Calculated properties

PET-OMat-S (machine-learned potential) run on rutile-type SiO2(100), 6.4 Å film finished: surface energy σ = 1.00 J/m2; vs measured: SiO2 (phase not stated): mean surface energy 0.3 J/m²
PBEsol run on tetragonal Ga2Pd2Ce(100) (space group P4/nmm), 8.4 Å film finished: surface energy σ = 1.32 J/m2
PBE run on rocksalt MnO(110), 7.9 Å film (remark: not the ground state) finished: surface energy σ = 1.08 J/m2
PBE run on rutile MgF2(001) (space group P42/mnm), 4.6 Å film finished: surface energy σ = 1.04 J/m2
MACE-MPA-0 (machine-learned potential) run on hexagonal ordered Ta0.5Nb0.5C(11-20) (space group P-6m2), 11.0 Å film finished: surface energy σ = 2.27 J/m2
MACE-MPA-0+D3(BJ) (machine-learned potential) run on trigonal AlIn5N6(10-10) (space group P31m), 10.4 Å film finished: surface energy σ = 1.67 J/m2
PBEsol run on monoclinic GeSi2N4(010) (space group P21/m), 7.4 Å film finished: surface energy σ = 2.63 J/m2
PET-OMat-S (machine-learned potential) run on RuNi7Si4 (space group C2/m), (100) surface, 10.1 Å film finished: surface energy σ = 1.79 J/m2
SevenNet-l3i5 (machine-learned potential) run on monoclinic WNbSi4(100) (space group C2/m), 12.1 Å film finished: surface energy σ = 1.61 J/m2
r2SCAN run on InSb-I(110), 14.1 Å film (remark: doubtful: it includes the strain energy of another functional's geometry) finished: surface energy σ = 0.44 J/m2
PBEsol run on VMn (space group Pm-3m), (110) surface, 10.2 Å film (remark: doubtful: it includes the strain energy of another functional's geometry) finished: surface energy σ = 3.43 J/m2
MACE-MPA-0+D3(BJ) (machine-learned potential) run on trigonal Al3NP2(11-20) (space group P3m1), 7.2 Å film finished: surface energy σ = 0.80 J/m2
CHGNet 0.3.0 (machine-learned potential) run on fcc Co(110), 6.1 Å film finished: surface energy σ = 1.76 J/m2; vs measured: Co (Fm-3m): mean surface energy 1.95 J/m² (solid at melting point)
Tersoff (force field) run on orthorhombic Si3C(110) (space group Imm2), 6.5 Å film finished: surface energy σ = 2.13 J/m2
r2SCAN run on α-TiO (space group C2/m), (010) surface, 8.2 Å film (remark: doubtful: it includes the strain energy of another functional's geometry) finished: surface energy σ = 1.28 J/m2
PBEsol+D3(BJ) run on zincblende InP(110) (space group F-43m), 12.5 Å film (remark: doubtful: it includes the strain energy of another functional's geometry) finished: surface energy σ = 0.94 J/m2; vs measured: surface energy 0.86 J/m² (single crystal, (110) face, indentation bend fracture)
PW91 run on MoPt2-type Ni2V(001), 3.8 Å film (remark: doubtful: it includes the strain energy of another functional's geometry) finished: surface energy σ = 2.62 J/m2
PBEsol run on rock-salt TiC (space group Fm-3m), (110) surface, 7.6 Å film finished: surface energy σ = 3.95 J/m2; vs measured: TiC (Fm-3m): mean surface energy 1.19 J/m² (polycrystal)
WC run on trigonal Al3NiPt(11-20) (space group P3m1), 4.1 Å film (remark: doubtful: it includes the strain energy of another functional's geometry) finished: surface energy σ = 1.83 J/m2
PET-MAD-S 1.6 (machine-learned potential) run on tetragonal NbTi2N3(001) (space group I4/mmm), 12.8 Å film finished: surface energy σ = 1.35 J/m2
SevenNet-0 (machine-learned potential) run on monoclinic ordered Na0.5Li0.5AlO2(010) (space group C2/m), 5.7 Å film finished: surface energy σ = 1.32 J/m2
PBEsol run on monoclinic NbAlO4(100) (space group P21), 14.6 Å film finished: surface energy σ = 1.26 J/m2
rev-vdW-DF2 run on trigonal PtSeTe(11-20) (space group P3m1), 7.8 Å film (remark: doubtful: it includes the strain energy of another functional's geometry) finished: surface energy σ = 1.07 J/m2
PET-OMAD-S (machine-learned potential) run on trigonal Hg2MgS2Se(11-20) (space group P3m1), 6.3 Å film finished: surface energy σ = 0.34 J/m2
PET-OMat-S (machine-learned potential) run on monoclinic Co3MgO4(100) (space group C2/m), 14.3 Å film (remark: not the ground state) finished: surface energy σ = 1.68 J/m2
PBEsol run on trigonal GaAl5N6(10-10) (space group P31m), 14.1 Å film finished: surface energy σ = 2.41 J/m2
MACE-MPA-0 (machine-learned potential) run on tetragonal NiAgCaP2(100) (space group I-4m2), 6.1 Å film finished: surface energy σ = 0.85 J/m2
PBEsol run on InGaAsP (space group P3m1), (11-20) surface, 8.3 Å film (remark: doubtful: it includes the strain energy of another functional's geometry) finished: surface energy σ = 0.61 J/m2
MACE-MPA-0 (machine-learned potential) run on GaAl2 (space group C2/c), (001) surface, 4.6 Å film finished: surface energy σ = 0.60 J/m2
MACE-MPA-0+D3(BJ) (machine-learned potential) run on monoclinic Ga2InN3(010) (space group Cm), 10.0 Å film finished: surface energy σ = 1.70 J/m2
PBEsol run on rhombohedral AlScLa2O6(11-20) (space group R-3), 5.6 Å film finished: surface energy σ = 1.12 J/m2
rSCAN run on trigonal ordered CuIn0.5Ga0.5O2(10-10) (space group P-3m1), 13.6 Å film (remark: doubtful: it includes the strain energy of another functional's geometry) finished: surface energy σ = 0.69 J/m2